Simulation summary

Compound	Symmetry	Functional	Remark	Result
moncheite (PtTe2)	-	LDA	doubtful	average Fermi velocity 5.614 10⁵ m/s
TaNbP2	No. 7	PBEsol	-	distance from niobium to the closest atom in its first coordination shell 2.513 angstrom; first-shell Nb bond distance (max.) 2.525 angstrom
PtNiGe	No. 119	PET-OMat-S (machine-learned potential)	-	second-order elastic constant C44 42.57 GPa; Poisson's ratio (Hill) 0.403
In4PbSi	No. 160	PBEsol	-	electronic density of states near the Fermi level (within about 0.2 eV) 0.416 states/eV per atom